Calculated properties

formula & space group & system & theory & remark & result \\
\hline
SrIrRh₂Ga₄ & R-3m & neutral vacant Ir site (Va_Ir), 32-atom cell & HSE06 & - & average DOS within approximately ±0.4 eV of the Fermi level 0.284 states/eV per atom \\
Mn₂FeSi & I4/mmm & neutral Mn-on-Fe antisite defect (Mn_Fe), 32-atom cell & r2SCAN & - & average DOS within approximately ±0.4 eV of the Fermi level 0.748 states/eV per atom; spin polarisation of the electronic states near the Fermi level -5.54 % \\
LaTe₂S & - & neutral vacant Te site (Va_Te) in a sheet, 32-atom cell & r²SCAN+SOC & - & average DOS within approximately ±0.4 eV of the Fermi level 0.163 states/eV per atom \\
MnPd₅Ni₆ & Pmm2 & - & PBEsol & doubtful & average DOS within approximately ±0.4 eV of the Fermi level 1.504 states/eV per atom; spin polarisation of the electronic states near the Fermi level -39.41 % \\
TaPd₆Te & P4/mmm & - & LDA & - & average DOS within approximately ±0.4 eV of the Fermi level 0.541 states/eV per atom \\
FeZnO₃ & R-3 & - & PBEsol & - & average DOS within approximately ±0.4 eV of the Fermi level 0.521 states/eV per atom; spin polarisation of the electronic states near the Fermi level -97.56 %; maximum spin magnetic moment on a single atom 1.597 Bohr magnetons \\
Sn4SiGe3 & Pmm2 & - & PBEsol & - & average DOS within approximately ±0.4 eV of the Fermi level 0.150 states/eV per atom \\
SrCaPd₄Sn₂ & P-6m2 & In at the Sn position (In_Sn), 1 in 8 & r2SCAN & - & average DOS within approximately ±0.4 eV of the Fermi level 0.469 states/eV per atom \\
Ba₂TiRuO₆ & P4/mmm & neutral vacant O site (Va_O) (next to 1 Ru and 1 Ti), 40-atom cell & HSE12s & - & average DOS within approximately ±0.4 eV of the Fermi level 0.221 states/eV per atom \\
MoSi₇C₈ & P3m1 & Ge at the Si position (Ge_Si) (site 3 of 7), 4.76% Ge & GFN1-xTB (tight binding) & doubtful: the cells may differ in a second way, such as a distortion that only some of them made, so their differences needn't come from the stated change & average DOS within approximately ±0.4 eV of the Fermi level 0.193 states/eV per atom \\
V₆IrGa & Pm-3 & neutral vanadium-on-Ir antisite defect, 32-atom cell & HSE06 & - & average DOS within approximately ±0.4 eV of the Fermi level 0.642 states/eV per atom \\
Yb₅Sn₃ & I4/mcm & neutral vacant Sn site (Va_Sn) (10-fold site), 32-atom cell & PBEsol & doubtful: it relaxed to a cell whose proportions differ from the given one's by over 8% & average DOS within approximately ±0.4 eV of the Fermi level 8.489 states/eV per atom \\
Hf₂GeAs₃ & P-4m2 & neutral Ge-on-As antisite defect (Ge_As) (8-fold site), 24-atom cell & optB86b-vdW & - & average DOS within approximately ±0.4 eV of the Fermi level 0.309 states/eV per atom \\
Ni₆SnSe₂ & Cm & In at the Sn position (In_Sn), 1 in 4 & HISS & - & average DOS within approximately ±0.4 eV of the Fermi level 0.362 states/eV per atom \\
SnGeC3Si7 & Cm & - & r2SCAN & - & average DOS within approximately ±0.4 eV of the Fermi level 0.229 states/eV per atom \\
TiSn2S6 & - & V substituting for Sn in a sheet, 12.5% V & PBEsol & doubtful: the moment doesn't fit the electron count, so bands are partly filled on this k-mesh & average DOS within approximately ±0.4 eV of the Fermi level 0.265 states/eV per atom; spin polarisation of the electronic states near the Fermi level 21.79 %; net spin magnetisation per cell 0.712 Bohr magnetons; maximum spin magnetic moment on a single atom 0.523 Bohr magnetons \\
Pd₂Au₃In & Fddd & - & PBEsol & - & average DOS within approximately ±0.4 eV of the Fermi level 0.342 states/eV per atom \\
Ta₇Se₁₂ & C2/m & P at the Se position (P_Se) (site 2 of 4), 1 in 24 & HSE06+D3(BJ) & - & average DOS within approximately ±0.4 eV of the Fermi level 0.332 states/eV per atom \\
HfTaNbN₃ & P3m1 & neutral vacant Hf site (Va_Hf) (site 2 of 2), 48-atom cell & HSE06 & - & average DOS within approximately ±0.4 eV of the Fermi level 0.191 states/eV per atom \\
Ca2Ir4ZnGa3 & P-4m2 & neutral Ga vacancy (4-fold site), 30-atom cell & HSE03 & - & average DOS within approximately ±0.4 eV of the Fermi level 0.442 states/eV per atom \\
Pt₂Pd₈Sn & P-1 & neutral Sn-on-Pt antisite defect (Sn_Pt), 33-atom cell & HSE03 & - & average DOS within approximately ±0.4 eV of the Fermi level 0.749 states/eV per atom \\
Rh₂Al₅ & P6₃/mmc & - & BLYP & - & average DOS within approximately ±0.4 eV of the Fermi level 0.177 states/eV per atom \\
Hf₂PdAl₃ & P6₃/mmc & neutral Pd-on-Al antisite defect (Pd_Al), 36-atom cell & r2SCAN & - & average DOS within approximately ±0.4 eV of the Fermi level 0.744 states/eV per atom \\
ScVF₆ & Fm-3m & neutral vanadium-on-Sc antisite defect, 32-atom cell & TM & doubtful: the cells may be in different spin or electronic states, so their differences needn't come from the stated change & average DOS within approximately ±0.4 eV of the Fermi level 0.457 states/eV per atom \\
Y₄Co₂Ni₆SiGe₇ & I-42m & - & r2SCAN & - & average DOS within approximately ±0.4 eV of the Fermi level 0.442 states/eV per atom; spin polarisation of the electronic states near the Fermi level 0.10 %; maximum spin magnetic moment on a single atom 1.167 Bohr magnetons; ΔH_mix relative to Y₂CoNi₃Ge₄ (P-4m2) and Y₂CoNi₃Si₄ (P-4m2) 0.556 meV atom⁻¹ \\
RuCoAl₂ & P4mm & - & r²SCAN+rVV10 & - & average DOS within approximately ±0.4 eV of the Fermi level 0.516 states/eV per atom \\
Cu₃SbS₄ & P-43m & Pt at the Cu position (Pt_Cu), 1 in 12 & vdW-DF2 & - & average DOS within approximately ±0.4 eV of the Fermi level 0.398 states/eV per atom \\
Ti₆Ir₇Al₁₆ & Fm-3m & neutral vacant Ir site (Va_Ir) (site 1 of 2), 29-atom cell & HSE06 & - & average DOS within approximately ±0.4 eV of the Fermi level 0.335 states/eV per atom \\
La₂Au₄AgGa₃ & C222 & - & MS0 & - & average DOS within approximately ±0.4 eV of the Fermi level 0.545 states/eV per atom \\
Ca2Pd6As3 & P31m & - & r2SCAN & - & average DOS within approximately ±0.4 eV of the Fermi level 0.316 states/eV per atom \\
CaCu₂Ge & P6₃/mmc & neutral interstitial B atom (Bᵢ), 32-atom cell & vdW-DF3-opt1 & - & average DOS within approximately ±0.4 eV of the Fermi level 0.359 states/eV per atom \\
Ti₅Co₆Cu & Immm & - & BEEF-vdW & - & average DOS within approximately ±0.4 eV of the Fermi level 0.940 states/eV per atom \\